Calculated properties

1. a regular Si-O bond near the interface of nitrided SiO2 on Si(001), 0.9 Å into the amorphous SiO2 from interface 1, total charge 0, reaction: among the atoms of Si-O + H2, a step that breaks H-H and forms Si-H and O-H: HISS (remark: one path at one site in one model; a more direct path may be much lower; not checked against measurements) forward energy barrier 2.97 eV, reverse barrier 0.59 eV
2. near-interface dangling-bond defect on a C atom bonded to three Si atoms, in SiO2 on the polar (0001)/(000-1) surfaces of 4H-SiC, 0.8 Å into the 4H-SiC from interface 2, the C face, (000-1), of 4H-SiC against SiO2, total charge +1, reaction: C-H + H on an anion → bare C + H2: HISS (remark: one path at one site in one model; the same calculation in HSE06 missed its lab check) forward energy barrier 4.13 eV, reverse barrier 0.41 eV, reaction energy ΔE_r (E_FS − E_IS) 3.72 eV